Crystal	Space group	Case	Functional	Result
W9Ge6Si10Sb2	Cm	middle pair	DFT (PBE)	unit-cell parameter a 8.826 Å; b lattice parameter 9.952 Å; c 9.968 Å; shortest Sb–Sb distance 3.296 Å
orthorhombic InAlPBi	#25	-	DFT (PBEsol)	unit-cell parameter a 4.233 Å; b lattice parameter 4.334 Å; c 6.142 Å; density 5.626 g/cm³; mean nearest-neighbour (NN) spacing 2.546 Å; mean nearest-neighbour (NN) distance of phosphorus for a coordination number of 4 2.521 Å
magnesium oxide (MgO)	-	film, in (110) orientation,, slab thickness of about 14 Å	DFT (PBE)	unit-cell parameter a 3.009 Å; b lattice parameter 4.256 Å; mean nearest-neighbour (NN) spacing 2.075 Å; vertical height h between the lowest and highest atoms 11.92 Å
AlN	F-43m	Fe substituting for Al, 1 in 27	r2SCAN meta-GGA	unit-cell parameter a 4.373 Å; average distance from the dopant site to its 4 nearest neighbors 1.955 Å; atomic volume change ΔΩ/Ω_0 0.423 %